MACE-MPA-0 (machine-learned potential) predicts that ordered Sc0.2Ga0.8N (I-4m2) has an elastic stiffness constant C44 of 84.78 GPa, a Hill-averaged Poisson ratio of 0.289, a polycrystalline P-wave velocity of 6.752 km/s, a speed of sound (shear waves, polycrystal) of 3.680 km/s and an elastic-constant Debye temperature TD of 530.9 K. MACE-MPA-0 (machine-learned potential) predicts that Zn2NiSi (I4/mmm) has an elastic stiffness constant C44 of 22.76 GPa, a Hill-averaged Poisson ratio of 0.384, a polycrystalline P-wave velocity of 4.952 km/s, a speed of sound (shear waves, polycrystal) of 2.146 km/s and an elastic-constant Debye temperature TD of 307.0 K. PET-OMat-S (machine-learned potential) predicts that Al8Mg (I4/mmm) has an elastic stiffness constant C44 of 21.99 GPa, a Hill-averaged Poisson ratio of 0.360, a polycrystalline P-wave velocity of 6.187 km/s, a speed of sound (shear waves, polycrystal) of 2.896 km/s and an elastic-constant Debye temperature TD of 377.1 K. PET-OMAD-S (machine-learned potential) predicts that ZrWGe (P-62m) has an elastic stiffness constant C44 of 108.6 GPa, a Hill-averaged Poisson ratio of 0.290, a polycrystalline P-wave velocity of 5.142 km/s, a speed of sound (shear waves, polycrystal) of 2.796 km/s and an elastic-constant Debye temperature TD of 360.9 K. PET-OMat-S (machine-learned potential) gives B3P2N (P3m1) an elastic stiffness constant C44 of 144.2 GPa, a Hill-averaged Poisson ratio of 0.226, a Vickers hardness HV from an empirical formula of 18.98 GPa, a polycrystalline P-wave velocity of 10.76 km/s, a speed of sound (shear waves, polycrystal) of 6.400 km/s and an elastic-constant Debye temperature TD of 986.7 K. SevenNet-l3i5 (machine-learned potential) gives VZrP (I4/mmm) an elastic stiffness constant C44 of 75.80 GPa and a Hill-averaged Poisson ratio of 0.324. PET-MAD-S 1.6+D3(BJ) (machine-learned potential) gives AlSbSiS (P3m1) an elastic stiffness constant C44 of 12.19 GPa and a Hill-averaged Poisson ratio of 0.229. EAM (force field) predicts that CuAl2Mo (P4/mmm) (remark: doubtful: it relaxed to a cell whose proportions differ from the given one's by over 8%) has an elastic stiffness constant C44 of 47.52 GPa, a Hill-averaged Poisson ratio of 0.364, a polycrystalline P-wave velocity of 5.196 km/s, a speed of sound (shear waves, polycrystal) of 2.405 km/s and an elastic-constant Debye temperature TD of 319.8 K.